Simulation summary

U2Ta6O19 (Cmcm) by r²SCAN+U -> electron effective mass me* along the b direction 2.6 mₑ, me* along a 2.8 mₑ, me*[001] 3.7 mₑ
MgV4O10 (P-1) by r²SCAN+U -> electron mass 19° off the c-axis 1.6 mₑ, electron effective mass at 19° from the normal to the ac plane 7.5 mₑ, electron effective mass at 5° from the normal to the bc plane 21 mₑ
CaAgScTe3 (Cmcm) by r²SCAN+rVV10 -> me* along a 0.35 mₑ, electron effective mass me* along the b direction 1.9 mₑ, me*[001] 2.0 mₑ
Ca4Fe3CrO10 (P2_1/c) by r²SCAN+U -> electron effective mass me* along the b direction 11 mₑ, me* along a 18 mₑ
Ca3B2N4 (Immm) by DFT (r2SCAN) -> me* along a 0.59 mₑ, electron effective mass me* along the b direction 0.84 mₑ, me*[001] 1.5 mₑ
Na4HgBi2 (R-3m) by r²SCAN+rVV10 -> in-plane (ab) electron effective mass 0.19 mₑ, me*[001] 0.092 mₑ
RbAgCoBr4 (P21/m) by r²SCAN+U+rVV10 -> electron mass 2° off the c-axis 4.7 mₑ, electron effective mass me* along the b direction 25 mₑ, electron effective mass at 2° from the normal to the bc plane 40 mₑ
EuCrGeO5 (Pbam) by r²SCAN+U -> electron effective mass me* along the b direction 28 mₑ
C12H8CuN5S2 (P-1) by r²SCAN+rVV10 -> electron effective mass at 13° from the normal to the ac plane 3.4 mₑ, electron effective mass in a direction tilted 12 degrees from the a axis 6.0 mₑ, electron effective mass me* at 14° from the (001) normal 15 mₑ
C18H16N2S3 (C2/c) by r²SCAN+rVV10 -> electron effective mass me* along the b direction 3.2 mₑ, electron effective mass at 2° from the normal to the bc plane 7.8 mₑ, electron mass 2° off the c-axis 18 mₑ
CaZrCl6 (P-31c) by r²SCAN+rVV10 -> in-plane (ab) electron effective mass 5.7 mₑ, me*[001] 21 mₑ
TlBaPSe4 (P21/m) by r²SCAN+rVV10 -> electron effective mass along an axis tilted 3 degrees from [10−1] 0.48 mₑ, electron effective mass me* along the b direction 0.50 mₑ, electron effective mass along an axis tilted 14 degrees from [101] 0.98 mₑ
C20H26N4O6 (P-1) by r²SCAN+rVV10 -> me* at 5° from b 1.1 mₑ, electron effective mass in a direction tilted 6 degrees from the a axis 10 mₑ
PbUNbO6 (P-31c) by r²SCAN+U -> in-plane (ab) electron effective mass 7.0 mₑ, me*[001] 19 mₑ
C16H12N2O2 (P2_1/c) by r²SCAN+rVV10 -> electron effective mass me* along the b direction 5.4 mₑ, me* along a 7.3 mₑ
Na2Mn(SO4)2·2H2O (P2_1/c) by r²SCAN+U -> electron mass 3° off the c-axis 0.50 mₑ, electron effective mass me* along the b direction 0.54 mₑ, electron effective mass at 3° from the normal to the bc plane 0.58 mₑ